The (01-11) facet of CaZrSiF2 [P3m1] was studied in r2SCAN (remark: may be polar), where its E_surf equals 0.7 J/m².
Within PBEsol, CaLa3In2 [P4/mmm] is found to have a ΔH_f of -0.3 eV/atom.
MnGeO4 [Cmmm] was studied in HSE06, where its calculated bandgap energy equals 2.4 eV.
Y3HfInAlSi4 [Pm] was studied in revTPSS, where its calculated density equals 5.93 g/cm^3 and its N(E_F) equals 0.40 per eV per atom.
Within r2SCAN, GeP (germanium phosphide) [R-3m] is found to have a calculated density of 3.79 g/cm^3 and a cohesive energy per atom of 3.64 eV/atom. Experimentally, GeP (tetragonal high-pressure phase (distorted NaCl), quenched, I4mm) has a density of 4.9 g/cm³ (X-ray density).
Be7B3 [Im-3m] was studied in r2SCAN, where its shear modulus equals 97 GPa and its tensile modulus equals 240 GPa.
Within G₀W₀@r2SCAN, Ta4ReRu [Cmmm] (start: r²SCAN) is found to have an excited-electron lifetime at 2 eV from one-shot GW of 11.0 fs, a G0W0 electron inelastic scattering length at 2 eV of 4.6 nm, a hot-hole lifetime at 2 eV (G0W0) of 14.7 fs, a G0W0 hole inelastic mean free path at 2 eV of 4.5 nm and a G0W0 electron inelastic scattering length at 5 eV of 0.9 nm.
TlNbI3Br2Cl [P1] was studied in r2SCAN, static, by perturbation theory, where its maximum static SHG coefficient for parallel polarizations equals 146.65 pm/V and its powder average of the second-order non-linear coefficient d at zero frequency equals 102.63 pm/V.
Within r2SCAN+rVV10, from the Fermi surface, HgCdZn [C2/c] is found to have an average plasma frequency of 6.77 eV.
Within r2SCAN, ordered K1.5Na1.5ScIn2O6 [P-3m1] is found to have a ΔH_f of -2.2 eV/atom.
Bi2Hg4TaF12 [P1] was studied in r2SCAN+rVV10, where its atomic volume equals 18 Å3/atom.
LiMnRu8 [P-6m2] was studied in r2SCAN, where its atomic volume equals 14 Å3/atom.
Within r2SCAN+U, KHf2V3O12 [R-3c] is found to have a calculated density of 4.08 g/cm^3 and a formation energy with respect to competing phases of -27 meV per atom.
Within r2SCAN, the (010) facet of Sr2InSbO6 [P21/c] is found to have an E_surf of 1.4 J/m².
double perovskite Ca2FeOsO6 [P21/c] was studied in r2SCAN+U, where its atomic volume equals 11 Å3/atom.
Cd4SeS3 [Pmn21] was studied in r2SCAN, where its largest eigenvalue of κ_lat (r2SCAN, phonon BTE, T = 300 K) equals 8.37 W/m·K and its fraction of bulk lattice thermal conductivity retained at a grain size of 50 nm at room temperature (r2SCAN) equals 29 %.
Within r2SCAN, calcite lutetium borate is found to have a calculated bandgap energy of 5.8 eV.
Within ensemble Monte Carlo (on r2SCAN's valleys corrected by HSE06), ordered In0.5Ga0.5P [P3m1] (bands: hse06, direction: fastest, kelvin: 300, field: 20, length: 50) is found to have an electron v_d,max of 2.07 10⁷ cm/s, a field E at which electron v_d reaches 90% of v_max of 11 kV/cm, an electric field at peak electron drift velocity of 16 kV/cm, a (v_peak − v_d(2E_peak))/v_peak for electrons of 28 %, an electron drift velocity under an applied field of 20 kV/cm of 1.95 10⁷ cm/s and an average electron energy at 20 kV/cm of 0.244 eV.
Within r2SCAN, TaW4TcS12 [Pmmn] is found to have a calculated Kane energy parameter of the lowest vertical band-to-band transition of 0.00 eV.
Within r2SCAN+rVV10, chalcopyrite MgGeSb2 is found to have a magnetic moment of 0.0 μB per atom.
CsTlIn2O4 [I-4] was studied in r2SCAN+rVV10, where its calculated density equals 6.76 g/cm^3, its formation energy with respect to competing phases equals 139 meV per atom and its cohesive energy per atom equals 3.96 eV/atom.
Within r2SCAN+rVV10, AgScSe2 [R-3m] is found to have an atomic volume of 22 Å3/atom.
Ba4Ni3O9 [P321] was studied in r2SCANh, where its calculated bandgap energy equals 2.3 eV.
Within r2SCAN+U with independent particles and r2SCAN+U's gap, where absorption reaches 1 per μm, LiYVWO6 [P21] (remark: by direct transitions alone, 0.10 eV above the indirect gap) is found to have an absorption onset (α = 1 μm⁻¹) of 1.21 eV.